With r2SCAN meta-GGA, we obtain for Al migration by the vacancy mechanism in Mo2C [Pbcn] (on Mo's site, paired with a vacancy of Mo, axes a < c < b) a Bader charge of Al (in the lowest state) of 2.08 e, a magnetic moment of Al (in the lowest state) of 0.0 μB, a relaxation volume (in the lowest state) of -5.5 Å³ and a shortest Al-C distance (in the lowest state) of 2.05 Å.